r²SCAN gives a Zn atom (bonded to 5 O; to 4 O without the defect; 3.52 Å from the defect) at an O vacancy holding one H (charge -1; as H on metal; the missing O was bonded to 2 In and 1 Zn; nearest metals In at 1.5 Å, In at 1.8 Å, Zn at 2.1 Å, Ga at 3.3 Å and Zn at 3.5 Å) in a-InGaZnO<sub>4</sub> at a low density of 5.24 g/cm³ (remark: such values missed their lab check; a learned potential made the glass; it may ionize in a larger cell; metals trap two of the electrons, and in HSE06 such forms are almost never as stable as charge +1) a ⁶⁷Zn C_Q of -23.8 MHz and a quadrupole asymmetry parameter η of 0.88. r²SCAN gives a Zn atom (bonded to 4 O at 1.88 to 2.12 Å) in amorphous In-Ga-Zn oxide (In:Ga:Zn = 1:1:2) (defect-free, quenched sample 7) (remark: such values missed their lab check; a learned potential made the glass) a ⁶⁷Zn C_Q of 24.7 MHz and a quadrupole asymmetry parameter η of 0.84. r²SCAN predicts that a Zn atom (bonded to 5 O at 1.91 to 2.22 Å) in amorphous In-Ga-Zn oxide (In:Ga:Zn = 3:2:1) (defect-free, quenched sample 7) (remark: such values missed their lab check; a learned potential made the glass) has a ⁶⁷Zn C_Q of 21.4 MHz and a quadrupole asymmetry parameter η of 0.38. HSE06 on r2SCAN geometries predicts that a Zn atom (bonded to 4 O; 3.18 Å from the defect) at interstitial H (charge -1; as H on metal; nearest metals Zn at 1.7 Å, In at 1.9 Å, Zn at 2.7 Å, Zn at 2.8 Å and Zn at 3.0 Å) in amorphous In-Zn oxide (In:Zn = 1:5) (remark: such values missed their lab check; a learned potential made the glass; usually not the lowest form at this charge; includes a lasting rearrangement of the glass) has a ⁶⁷Zn C_Q of 31.2 MHz. HSE06 on r2SCAN geometries gives a Zn atom (with a share of the trapped electrons; neighbours O at 1.93, 1.97 and 2.16 Å; nearest metal Zn at 2.38 Å; 1.95 Å from the defect) at an O vacancy (charge 0; the missing O was bonded to 5 Zn; nearest metals Zn at 1.9 Å, Zn at 2.0 Å, Zn at 2.1 Å, Zn at 2.4 Å and Zn at 2.6 Å) in Ga-Zn-O in the amorphous phase (Ga:Zn at. ratio 1:5) (remark: such values missed their lab check; a learned potential made the glass) a ⁶⁷Zn C_Q of 23.6 MHz and a quadrupole asymmetry parameter η of 0.46. HSE06 on r2SCAN geometries predicts that a Zn atom (bonded to 5 O at 1.94 to 2.16 Å) in amorphous In-Zn oxide (In:Zn = 2:1) (defect-free, quenched sample 3) (remark: such values missed their lab check; a learned potential made the glass) has a ⁶⁷Zn C_Q of -18.2 MHz. LAK on r2SCAN geometries gives a Zn atom (bonded to 4 O; 2.15 Å from the defect) at an O vacancy holding one H (charge -1; as H on metal; the missing O was bonded to 4 Zn; nearest metals Zn at 1.8 Å, Zn at 1.9 Å, Zn at 2.1 Å, Zn at 2.1 Å and Ga at 3.5 Å) in amorphous In-Ga-Zn oxide (In:Ga:Zn = 5:1:6) (remark: such values missed their lab check; a learned potential made the glass; it may ionize in a larger cell; metals trap two of the electrons, and in HSE06 such forms are almost never as stable as charge +1) a ⁶⁷Zn C_Q of 36.5 MHz. HSE06 on r2SCAN geometries predicts that a Zn atom (bonded to 5 O; 3.78 Å from the defect) at interstitial H (charge -1; as a hydroxyl; nearest metals Ga at 2.3 Å, Zn at 2.4 Å, Ga at 2.6 Å, Ga at 2.7 Å and Zn at 2.8 Å) in Ga-Zn-O in the amorphous phase (Ga:Zn at. ratio 1:2) (remark: such values missed their lab check; a learned potential made the glass; it may ionize in a larger cell; metals trap two of the electrons, and in HSE06 such forms are almost never as stable as charge +1) has a ⁶⁷Zn C_Q of 13.5 MHz. HSE06 on r2SCAN geometries gives a Zn atom (bonded to 4 O; 3.48 Å from the defect) at an O vacancy holding one H (charge -1; as H on metal; the missing O was bonded to 4 In; nearest metals In at 1.8 Å, In at 1.9 Å, In at 2.1 Å, In at 2.8 Å and Ga at 3.7 Å) in amorphous In-Ga-Zn oxide (In:Ga:Zn = 5:1:3) (remark: such values missed their lab check; a learned potential made the glass; it may ionize in a larger cell; metals trap two of the electrons, and in HSE06 such forms are almost never as stable as charge +1; the sign means little, as η is near 1) a ⁶⁷Zn C_Q of -24.2 MHz. HSE06 on r2SCAN geometries predicts that a Zn atom (neighbours O at 1.98, 2.01, 2.08 and 2.12 Å; H at 1.68 Å; nearest metal Zn at 2.74 Å; 1.68 Å from the defect) at an O vacancy holding one H (charge -1; as H on metal; the missing O was bonded to 1 In, 1 Ga and 1 Zn; nearest metals Ga at 1.5 Å, In at 1.9 Å, Zn at 2.4 Å, Ga at 3.4 Å and Ga at 3.6 Å) in a-In–Ga–Zn–O with cation ratio In:Ga:Zn = 2:1:1 (remark: such values missed their lab check; a learned potential made the glass; it may ionize in a larger cell; metals trap two of the electrons, and in HSE06 such forms are almost never as stable as charge +1) has a ⁶⁷Zn C_Q of 12.1 MHz and a quadrupole asymmetry parameter η of 0.65. r²SCAN gives a Zn atom (bonded to 4 O; 3.80 Å from the defect) at interstitial H (charge +1; as a hydroxyl; nearest metals Ga at 2.4 Å, Ga at 2.5 Å, Ga at 2.6 Å, Zn at 2.9 Å and Zn at 3.1 Å) in Ga-Zn-O in the amorphous phase (Ga:Zn at. ratio 1:1) (remark: such values missed their lab check; a learned potential made the glass; includes a lasting rearrangement of the glass; the sign means little, as η is near 1) a ⁶⁷Zn C_Q of -12.9 MHz and a quadrupole asymmetry parameter η of 0.99. HSE06 on r2SCAN geometries gives a Zn atom (bonded to 4 O; 2.44 Å from the defect) at interstitial H (charge +1; as a hydroxyl; nearest metals Zn at 2.4 Å, In at 2.5 Å, Zn at 2.6 Å, Ga at 2.8 Å and Zn at 3.5 Å) in a-In–Ga–Zn–O with cation ratio In:Ga:Zn = 1:3:2 (remark: such values missed their lab check; a learned potential made the glass) a ⁶⁷Zn C_Q of 17.2 MHz. LAK on r2SCAN geometries gives a Zn atom (bonded to 4 O; 3.74 Å from the defect) at interstitial H (charge -1; as a hydroxyl; nearest metals Zn at 2.3 Å, Zn at 2.7 Å, Zn at 2.7 Å, Ga at 2.8 Å and In at 2.8 Å) in a-In–Ga–Zn–O with cation ratio In:Ga:Zn = 1:1:4 (remark: such values missed their lab check; a learned potential made the glass; metals trap two of the electrons, and in HSE06 such forms are almost never as stable as charge +1; includes a lasting rearrangement of the glass) a ⁶⁷Zn C_Q of -13.3 MHz. r²SCAN predicts that a Zn atom (bonded to 5 O at 1.90 to 2.43 Å) in In-Zn-O in the amorphous phase (In:Zn at. ratio 1:1) (melt-quench model no. 5, without defects) (remark: such values missed their lab check; a learned potential made the glass) has a ⁶⁷Zn C_Q of 22.5 MHz and a quadrupole asymmetry parameter η of 0.86. LAK on r2SCAN geometries predicts that a Zn atom (bonded to 4 O; 2.42 Å from the defect) at interstitial H (charge -1; as a hydroxyl; nearest metals Zn at 2.3 Å, Zn at 2.4 Å, Zn at 2.5 Å, Zn at 2.5 Å and Zn at 2.5 Å) in In-Zn-O in the amorphous phase (In:Zn at. ratio 1:3) (remark: such values missed their lab check; a learned potential made the glass; it may ionize in a larger cell; metals trap two of the electrons, and in HSE06 such forms are almost never as stable as charge +1) has a ⁶⁷Zn C_Q of 17.5 MHz. HSE06 on r2SCAN geometries gives a Zn atom (bonded to 4 O; 2.29 Å from the defect) at an O vacancy (charge +2; the missing O was bonded to 1 In and 2 Zn; nearest metals In at 2.2 Å, Zn at 2.3 Å, Zn at 2.5 Å, In at 3.2 Å and In at 3.7 Å) in In-Zn-O in the amorphous phase (In:Zn at. ratio 5:1) (remark: such values missed their lab check; a learned potential made the glass) a ⁶⁷Zn C_Q of 39.8 MHz. r²SCAN gives a Zn atom (bonded to 4 O at 1.89 to 2.10 Å) (the higher in coupling of 2 such) in a-In–Ga–Zn–O with cation ratio In:Ga:Zn = 1:3:6 (melt-quench model no. 8, without defects) (remark: such values missed their lab check; a learned potential made the glass) a ⁶⁷Zn C_Q of 31.8 MHz and a quadrupole asymmetry parameter η of 0.72. LAK on r2SCAN geometries predicts that a Zn atom (bonded to 4 O; 2.46 Å from the defect) at an O vacancy holding one H (charge +1; as H on metal; the missing O was bonded to 4 Zn; nearest metals Zn at 1.9 Å, Zn at 1.9 Å, Zn at 2.0 Å, Zn at 2.5 Å and Zn at 3.5 Å) in In-Zn-O in the amorphous phase (In:Zn at. ratio 1:2) (remark: such values missed their lab check; a learned potential made the glass) has a ⁶⁷Zn C_Q of -18.4 MHz. HSE06 on r2SCAN geometries gives a Zn atom (bonded to 4 O; 3.79 Å from the defect) at an O vacancy (charge 0; the missing O was bonded to 1 In, 1 Ga and 1 Zn; nearest metals Ga at 1.7 Å, Zn at 1.8 Å, Zn at 2.6 Å, In at 2.9 Å and Ga at 3.7 Å) in a-In–Ga–Zn–O with cation ratio In:Ga:Zn = 2:1:2 (remark: such values missed their lab check; a learned potential made the glass) a ⁶⁷Zn C_Q of 23.7 MHz. LAK on r2SCAN geometries predicts that a Zn atom (bonded to 4 O; 3.42 Å from the defect) at interstitial H (charge -1; as a hydroxyl; nearest metals Zn at 2.4 Å, In at 2.5 Å, In at 2.5 Å, Ga at 2.7 Å and Ga at 2.7 Å) in a-In–Ga–Zn–O with cation ratio In:Ga:Zn = 2:3:1 (remark: such values missed their lab check; a learned potential made the glass; metals trap two of the electrons, and in HSE06 such forms are almost never as stable as charge +1; the sign means little, as η is near 1) has a ⁶⁷Zn C_Q of -9.1 MHz. HSE06 on r2SCAN geometries gives a Zn atom (bonded to 5 O; 3.76 Å from the defect) at an O vacancy with one H 4.0 Å away (charge -1; as H on metal; the missing O was bonded to 2 In and 2 Zn; the metals nearest to the vacant site are In at 1.3 Å, In at 1.7 Å, In at 2.8 Å, Zn at 3.8 Å and Ga at 3.8 Å) in a-In–Ga–Zn–O with cation ratio In:Ga:Zn = 3:1:2 (remark: such values missed their lab check; a learned potential made the glass; metals trap two of the electrons, and in HSE06 such forms are almost never as stable as charge +1) a ⁶⁷Zn C_Q of 9.5 MHz. r²SCAN predicts that a Zn atom (bonded to 4 O; 3.12 Å from the defect) at an O vacancy with one H 3.9 Å away (charge -1; as H on metal; the missing O was bonded to 1 In and 2 Ga; the metals nearest to the vacant site are In at 1.4 Å, Ga at 1.7 Å, Zn at 2.2 Å, Ga at 2.8 Å and Zn at 3.6 Å) in a-In–Ga–Zn–O with cation ratio In:Ga:Zn = 1:2:1 (remark: such values missed their lab check; a learned potential made the glass; metals trap two of the electrons, and in HSE06 such forms are almost never as stable as charge +1) has a ⁶⁷Zn C_Q of 13.5 MHz and a quadrupole asymmetry parameter η of 0.58. r²SCAN gives a Zn atom (bonded to 4 O at 1.89 to 2.03 Å) in amorphous In-Ga-Zn oxide (In:Ga:Zn = 2:1:3) (defect-free, quenched sample 6) (remark: such values missed their lab check; a learned potential made the glass) a ⁶⁷Zn C_Q of 26.7 MHz and a quadrupole asymmetry parameter η of 0.34.